DFT results

Q: What does rev-vdW-DF2//r²SCAN+rVV10 give for the etch step (*Si)2SiBr2 + Br2(g) → (*Si)SiBr3 + *SiBr (Br2 breaking the Si-Si back bond; once the site has reacted with 1 Br2) on Si(100)-(2×1) slab fully Br-capped at the dimers, one Br per dimer atom (cell area 1.18 nm²) (remark: not checked against measurements; includes the strain of a crowded layer; one ligand starts as a bridge to another atom)?
A: The adsorption energy before reaction (negative if bound) is -0.30 eV.

Q: What does r²SCAN-D4//ωB97X-D3(BJ) give for the gas-phase dissociative electron attachment e⁻ + NbF5(OMe2) → NbF5⁻ + Me2O (remark: not checked against measurements)?
A: The thermochemical threshold at 0 K is -0.58 eV.

Q: What does rev-vdW-DF2 give for a subsurface B interstitial in NiSi(010) (Ni/Si termination) (cell axes with b < a < c, 1.7 B/nm², most stable site within the top 2.15 Å) (remark: a host atom moved far off its site; metastable, as a structure with a displaced host atom lies over 1 eV lower)?
A: The height of the boron atom over the uppermost atoms of the pristine surface is -1.50 angstrom, the d_min(B–Si) is 2.05 angstrom, the d_min(B–Ni) is 2.06 angstrom and the Bader net atomic charge Q(B) is -1.32 e.

Q: What does harmonic transition-state theory on r²SCAN+rVV10//rev-vdW-DF2 give for N(CH3)2 ligand loss from adsorbed Al(N(CH3)2)3, Al(N(CH3)2)3* → Al(N(CH3)2)2* + N(CH3)2*, on the Al-terminated NiAl(100) surface (remark: the same calculation in rev-vdW-DF2 missed its lab check on barriers)?
A: The log10 of the forward rate coefficient in s⁻¹ at 200 °C is 5.7, the log10 of the forward rate coefficient in s⁻¹ at 300 °C is 7.1, the log10 of the forward rate coefficient in s⁻¹ at 400 °C is 8.0, the log10(k_rev/s⁻¹) at 300 °C, per site at unit coverages is 4.4 and the log10 of the probability of reaction per surface impingement from the gas at 300 °C is 0.0.

Q: What does r²SCAN+rVV10 give for the reaction Ga(CH3)2* → GaCH3* + CH3* (decomposition of an adsorbed fragment; the group's CH3 moves to a surface Ge atom that is three or more bonds from its site, and its Ga atom bonds to a surface Ge atom that is two bonds from its site) at the two atoms of one dimer (Ge-Ga(CH3)2 and Ge-CH3) on otherwise bare Ge(001)-(2×1) (surface supercell of 2.56 nm²) (remark: this method missed its lab check on barriers; may be too high, as neighbouring dimers tilt alike at a saddle)?
A: The reaction barrier is 0.47 eV and the reverse barrier is 0.80 eV.

Q: What does HSE06+D3(BJ)//r²SCAN+rVV10 give for a single Pt adatom on β-Si3N4(10-10) with 4.5 NH2 and 4.5 NH per nm² (unreacted with the surface) (remark: the same calculation in r2SCAN+rVV10 missed its lab check; an atom lies within the surface)?
A: The energy released on adsorbing a free atom from vacuum (positive if exothermic) is 2.69 eV.

Task: estimate the r²SCAN+rVV10 result for P42/nmc tetragonal Hf0.5Zr0.5O2 containing 6.25% strontium and 6.25% tungsten on the metal sites (zero external stress, random alloy modelled by one Hf14Zr14Sr2W2O64 SQS) (remark: the tetragonal cell is distorted, and is tetragonal only on average).
Answer: effective coordination number of W 5.0, mean bond length around W 1.875 angstrom, effective coordination number of O 3.0 and mean bond length around O 2.110 angstrom

Q: What does LAK on r²SCAN geometries give for an O atom (bonded to 1 In and 2 Ga; 3.56 Å from the defect) at interstitial H (charge +1; as a hydroxyl; nearest metals Ga at 2.5 Å, Ga at 2.5 Å, Zn at 2.6 Å, In at 2.7 Å and In at 2.7 Å) in non-crystalline In–Ga–Zn oxide with [In]:[Ga]:[Zn] = 2:1:2 (remark: such values missed their lab check; a learned potential made the glass; includes a lasting rearrangement of the glass)?
A: The C_Q(¹⁷O) is 5.24 MHz.

Task: estimate the transition-state theory with Eckart tunneling on PW6B95-D3(BJ)//ωB97X-D3(BJ) result for the exchange reaction RhCl3(g) + SiH(CH3)3(g) → RhHCl2(g) + SiCl(CH3)3(g) (remark: not checked against measurements; in ωB97M-V at 300 °C it's limited by collisions, so only an upper bound; a ground state's spin is unsure; needs a change of spin, so may be far slower; overstated, as the saddle lies below the reactants).
Answer: base-10 logarithm of the bimolecular rate constant in cm³ molecule⁻¹ s⁻¹ for the singlet path at 100 °C in the high-pressure limit -9.5, base-10 logarithm of the bimolecular rate constant in cm³ molecule⁻¹ s⁻¹ for the singlet path at 200 °C in the high-pressure limit -9.5, base-10 logarithm of the bimolecular rate constant in cm³ molecule⁻¹ s⁻¹ for the singlet path at 300 °C in the high-pressure limit -9.4 and base-10 logarithm of the bimolecular rate constant in cm³ molecule⁻¹ s⁻¹ for the singlet path at 400 °C in the high-pressure limit -9.4

Task: estimate the r²SCAN+rVV10//rev-vdW-DF2 result for the reaction HfH(cyclo[CCHCHCHCH])(Cp)* → HfH(Cp)* + cyclo[CCHCHCHCH]* on Hf/N-terminated HfN(100) (remark: this method puts whole depositions too far uphill).
Answer: Δ_rE for separately adsorbed species 0.98 eV

Q: What does r²SCAN+rVV10 give for an isolated slab with 8 metal-atom layers built from bulk P21/c ZrO2 in the (101) orientation (H2O adsorbed on both faces, 2 per 42 Å² on each) (remark: not checked against measurements)?
A: The surface stress along the 5.23 Å cell edge (tensile positive) is 1.02 N/m, the transverse surface stress (90° to the 5.23 Å cell axis, tensile > 0) is -0.53 N/m and the unsigned shear surface stress along the cell's 5.23 Å side is 0.01 N/m.

Q: What does harmonic transition-state theory on RPBE//rev-vdW-DF2 give for SiI2N(CH3)2* dissociation to N(CH3)2* and SiI2* on the Si termination of ZrSi2(021) (c < a < b setting) (remark: the barrier may be too low, as DFT didn't follow the whole path)?
A: The log10 of the forward rate coefficient in s⁻¹ at 200 °C is 9.6, the log10 of the forward rate coefficient in s⁻¹ at 300 °C is 10.2, the log10 of the forward rate coefficient in s⁻¹ at 400 °C is 10.6 and the log10(k_rev/s⁻¹) at 300 °C, per site at unit coverages is 3.4.

Task: estimate the HSE06 ΔSCF result for an O atom (bonded to 2 Si at 1.63 to 1.66 Å with an angle of 133°; 3.6 Å from the defect's centre; 0.8 Å into the amorphous SiO2 from the Si/SiO2 interface at the channel's upper face) at a Si dangling bond (backed by three Si) (charge 0; spin moment 1 μB; 0.5 Å into the Si from the Si/SiO2 interface at the channel's upper face) in a stack of Al2O3/SiO2 gate stack on Si(001) (remark: atoms' shifts narrowly missed their lab check; one small model of the interface; the mean of any spin-split line).
Answer: O 1s XPS chemical shift from the mean line inside the amorphous SiO2 on the top face of the channel in the defect-free stack -1.07 eV

Q: What does r2SCAN give for vacancy-mediated Li diffusion in rhodium aluminide (RhAl) [Pm-3m, No. 221] (occupying the Al lattice site, associated with a missing Al atom) (remark: not checked against measurements; may not be converged with the cell's size)?
A: The E_b(solute–vacancy), with E_b > 0 for attraction is -0.21 eV.

Q: What does PBEsol give for ZrO2:Zn (Pca2₁, 3.12% cation-site substitution, 1.56% of O sites vacant for charge balance) (coherent with the (111) plane of the polar phase at -2% biaxial strain, in its own most stable orientation, one SQS supercell (Zr31ZnO63)) (remark: not checked against measurements)?
A: The energy relative to the polar o-phase (Pca2_1) film is 0.0 meV per formula unit.

Task: estimate the rev-vdW-DF2 result for interstitial oxygen in the subsurface region of stepped Ru(10-15) (most favorable subsurface site in the top 2.15 Å for the most weakly adsorbed atom at a coverage of 4.9 O atoms per nm² (5 per supercell), the rest left on the surface) (remark: this method missed its lab check on pure metals).
Answer: energy relative to the adsorbed state O* 2.12 eV

Task: estimate the r²SCAN+rVV10 on r²SCAN geometries result for a single Ni impurity atom in amorphous BN with sp² bonding (charge q = +2, E_F − E_VBM = E_g/2, mean of the per-cell minimum-energy sites) (remark: not checked against measurements; the glass is a bond-switching model; the glass settled further in some cells).
Answer: E_sol (ref. bulk Ni) 2.48 eV and solution energy relative to a free Ni atom -2.37 eV

Task: estimate the HSE06 on r²SCAN+rVV10 geometries result for HfO2:Y (Pca2₁, 6.25% cation-site substitution, 1.56% of O sites vacant for charge balance) (coherent with the (001) plane of the polar phase at +2% biaxial strain, in its own most stable orientation, one SQS supercell (Hf30Y2O63)) (remark: not checked against measurements).
Answer: calculated band gap E_g (counting any defect levels) 5.01 eV

Task: estimate the r2SCAN result for an In atom (bonded to 6 O at 2.09 to 2.36 Å) in a-In-Zn-O (cation ratio In:Zn = 1:2) (quenched sample no. 5, free of defects) (remark: such values missed their lab check, which had only other elements; a learned potential made the glass; the sign means little, as η is near 1).
Answer: ¹¹⁵In quadrupolar coupling constant C_Q 234 MHz and EFG asymmetry parameter η 0.94

Q: What does HSE06 give for a Be interstitial defect next to B at the Ga position in wurtzite gallium(III) nitride [P63mc, No. 186] (lowest-energy configuration for each charge state) (remark: not checked against measurements)?
A: The ε(+2/0) − E_VBM at ΔV/V = -1.5% (hydrostatic) is 2.934 eV, the ε(+2/0) − E_VBM at ΔV/V = +1.5% (hydrostatic) is 2.837 eV, the defect level E(+2/0) − E_v, (001) biaxial strain of -2% is 2.985 eV, the defect level E(+2/0) − E_v, (001) biaxial strain of +2% is 2.619 eV, the defect level E(+2/0) − E_v in the most stable orientation, uniaxially stressed along [100] to -1% strain is 2.801 eV and the defect level E(+2/0) − E_v in the most stable orientation, uniaxially stressed along [100] to +1% strain is 2.795 eV.

Task: estimate the r²SCAN + Landauer transport result for Cl at the Σ19 (331)[1-10] symmetric tilt grain boundary in fcc Cu (substituting for Cu, 3.59 solute atoms per nm²) (remark: this method missed its lab check on pure metals' clean boundaries; the solute changed the boundary's structure; may not be converged).
Answer: solute contribution to the specific grain boundary resistance 0.31 fΩ m², Sharvin-corrected specific resistance 0.564 fΩ m², 1 − T̄ (T̄ = mean electron transmission probability) 39.5 % and Landauer conductance divided by cross-sectional area 0.7002 ×10¹⁵ S/m²

Q: What does r²SCAN on HSE06 geometries give for a F interstitial defect next to W at the In position in indium gallium zinc oxide (InGaZnO4) [P2/m, No. 10] (Ga and Zn ordered in rows, charge +1, spin 1/2, on the In site with 6 O at a mean 2.19 Å, about Cs symmetry, nucleus: Ga with 5 O at 1.86 to 2.09 Å, 3.64 Å from the atom with the most spin) (remark: sensitive to the k-mesh)?
A: The e²qQ/h for ⁶⁹Ga is 22.0 MHz and the net unpaired spin inside the atomic Voronoi polyhedron is 0.002 electrons.

Task: estimate the HSE06 on r²SCAN geometries result for an In atom (bonded to 5 O; 3.76 Å from the defect) at interstitial H (charge -1; as H on metal; nearest metals In at 1.8 Å, In at 2.1 Å, In at 2.3 Å, In at 2.8 Å and In at 3.5 Å) in amorphous In-Ga oxide (In:Ga = 3:1) (remark: such values missed their lab check, which had only other elements; a learned potential made the glass; usually not the lowest form at this charge).
Answer: ¹¹⁵In quadrupolar coupling constant C_Q 221 MHz

Q: What does r2SCAN give for a N interstitial defect next to Ti at the Si position in 4H-carborundum [P63mc, No. 186] (4H polytype, charge +2, Cs symmetry, local vibrational mode: the only one, mainly a stretch of C-N)?
A: The mode KE fraction on one C (1.26 Å from defect N) is 0.55, the fraction of the mode's kinetic energy localized on the defect's N atom is 0.45 and the inclination to the c axis of the motion of the nitrogen atom in the defect is 61 deg.

Task: estimate the ωB97M-V//ωB97X-D3(BJ) result for gaseous NiH(SH)Cl2 (remark: spin-contaminated; a species has a lower, rearranged form).
Answer: singlet–triplet gap (E_T − E_S) 0.4 kJ/mol

Q: What does PBEsol on HSE06 geometries give for Nb at the Hf position next to Mg at the Hf position in m-hafnium dioxide (charge 0, spin 1/2, about C1 symmetry, nucleus: Mg with 6 O at 2.10 to 2.23 Å, part of the defect, 2.17 Å from the atom with the most spin) (remark: this charge is never the stable one)?
A: The ²⁵Mg quadrupolar coupling constant C_Q is -4.37 MHz and the net unpaired spin inside the atomic Voronoi polyhedron is -0.003 electrons.

Task: estimate the r²SCAN+rVV10 result for a shorted capacitor of wurtzite Al0.67Sc0.33N (0001) between Mo(110) electrodes (8 cation planes thick, ordered alloy with zigzag chains of the rarer cation, bcc Mo strained to fit the film, abrupt single-domain model, with Al in place of all the outermost cations at its top interface, polarized away from the top interface) (remark: not checked against measurements).
Answer: out-of-plane zero-field polarization of the structure at the film center, relative to the layered hexagonal phase 110.0 μC/cm², D-field in the middle of the film 111.3 μC/cm², out-of-plane strain at the film center relative to bulk with the same in-plane lattice parameters 0.4 % and bulk-averaged out-of-plane polar cation–anion offset Δz_bulk 0.50 angstrom

Q: What does r²SCAN with HSE06 band edges give for Ni on Nb's site in B-Nb2O5 [C2/c] (with the pure elements as reservoirs) (remark: not checked against measurements)?
A: The defect formation energy at mid-gap is 8.80 eV and the energetically most favorable charge state, Fermi level halfway between VBM and CBM is -3 e.

Q: What does PBEsol on HSE06 geometries give for a H interstitial defect next to Ga at the Al position in w-aluminium nitride (charge 0, spin 1/2, about Cs symmetry, nucleus: Al with 4 N at 1.88 to 1.90 Å, 3.97 Å from the atom with the most spin, mean of 2 alike) (remark: this charge is never the stable one)?
A: The ²⁷Al quadrupolar coupling constant is 1.74 MHz and the net unpaired spin inside the atomic Voronoi polyhedron is 0.012 electrons.

Q: What does r²SCAN+rVV10//rev-vdW-DF2 give for N2H4* → NH2NH* + H* on Mo(110) precovered with 1.1 C6H6/nm² (A = 1.75 nm²) (remark: the same calculation in rev-vdW-DF2 missed its lab check on clean surfaces' barriers; the clean surface's cell may differ in width)?
A: The transition-state destabilization relative to the clean surface, both energies referenced to the gas (positive = less stable) is 0.12 eV.

Q: What does PBEsol give for PtAl2 [Fm-3m] (fluorite-type structure, in shear on (110) along [1-10], other stresses relaxed) (remark: past the first instability in r2SCAN)?
A: The true shear stress at a shear strain of 14% is 4.88 GPa, the true shear stress at a shear strain of 17.5% is 5.95 GPa, the true shear stress at a shear strain of 21% is 7.23 GPa, the true shear stress at a shear strain of 24.5% is 8.67 GPa, the true shear stress at a shear strain of 28% is 10.4 GPa and the true shear stress at a shear strain of 31.5% is 12.3 GPa.

Task: estimate the r²SCAN+rVV10 on rescaled r²SCAN geometries result for a N interstitial defect in tungsten silicide (WSi2) [I4/mmm, No. 139] (in equilibrium with N2 at 1 bar, compound phases excluded) (remark: not checked against measurements).
Answer: log10 of the nitrogen solubility (atoms per host atom) at 100 °C -46.9, log10 of the nitrogen solubility (atoms per host atom) at 400 °C -28.0 and log10 of the nitrogen solubility (atoms per host atom) at 800 °C -19.2